DFT results

## a-InGaZnO$_{4}$ at a low density of 5.24 g/cm³, O atom (neighbours Ga at 1.82 Å (which has 4 O), In at 2.10 Å (4 O), In at 2.12 Å (5 O); 3.36 Å from the defect) at an O vacancy holding one H (charge 0; as H on metal; the missing O was bonded to 1 In and 2 Zn; nearest metals Zn at 1.8 Å, In at 1.9 Å, Zn at 2.1 Å, Zn at 2.5 Å and Zn at 3.2 Å)
HSE06 on r2SCAN geometries results
remark: not checked against measurements; a learned potential made the glass; this form is never the stable one in HSE06
isotropic ¹⁷O hyperfine coupling: -58.7 MHz
principal ¹⁷O hyperfine value (smallest in size): -47.4 MHz
principal ¹⁷O hyperfine value (middle in size): -47.5 MHz
principal ¹⁷O hyperfine value (largest in size): -81.1 MHz